Simulation summary

orthorhombic Zr5Ti [Amm2]
functional: r²SCAN
ρλ along the worst axis: 25.3 ×10⁻¹⁶ Ω m²

cubic MnIrZnGa [F-43m]
functional: r²SCAN
color coordinate L*: 73
colour parameter a*: -2
CIELAB yellow-blue coordinate b*: 7
C*_ab: 7

rhombohedral BaMgAu4Ga2 [R-3m]
functional: r²SCAN
occupation n_5p per Ba atom: 6.0
occupied Ba 5p band center relative to the Fermi level: -13.63 eV
occupation n_5d per Au atom: 9.7
occupied Au 5d band center relative to the Fermi level: -4.84 eV
occupation n_4s per Ga atom: 1.5
occupied Ga 4s band center relative to the Fermi level: -6.18 eV

tetragonal BaPt2In2 [I4/mmm]
functional: r²SCAN
reflectivity (450 nm): 48 %
reflectivity (550 nm): 44 %
reflectivity (633 nm): 57 %
reflectivity (650 nm): 60 %

monoclinic Nb2Pd3Pt4 [C2/m]
functional: r²SCAN
color coordinate L*: 80
colour parameter a*: 1
CIELAB yellow-blue coordinate b*: -2
C*_ab: 3

trigonal ZrNbHgC [P-3m1]
functional: r²SCAN
ρλ along the worst axis: 52.9 ×10⁻¹⁶ Ω m²

YCuBN [P4/nmm]
functional: r²SCAN
shear modulus of elasticity: 103 GPa
elastic modulus: 257 GPa
Poisson's ratio: 0.25
calculated density: 6.25 g cm⁻³
hydrostatic bulk modulus: 170 GPa
A_U: 0.37

triclinic UTa2OS6Cl6 [P-1]
functional: r2SCAN+rVV10
second-order elastic constant C11: 30.1 GPa
second-order elastic constant C12: 7.7 GPa
second-order elastic constant C13: 13.7 GPa
second-order elastic constant C22: 23.2 GPa
second-order elastic constant C23: 10.6 GPa
second-order elastic constant C33: 18.9 GPa